crystal	space group	system	method	remark	result
hexagonal KBaGeO3F	P-6m2	-	r2SCAN	doubtful	harmonic mean of the directional hole effective masses 1.879 m_e
monoclinic KRb5Au2Br4	C2/m	-	LDA	doubtful	harmonic mean of the directional hole effective masses 2.134 m_e
Mg3Cd2HgTe6	Cm	+3% uniaxial strain along [100], other dimensions held	r2SCAN	-	harmonic mean of the directional hole effective masses 0.342 m_e; elastic strain energy 5.491 meV/atom; uniaxial stress σ (positive in tension) 1.732 GPa
orthorhombic Mg2ZnHgTe4	Aem2	-	PBEsol	-	harmonic mean of the directional hole effective masses 0.253 m_e; ΔE vs. Pm order 0.745 meV/atom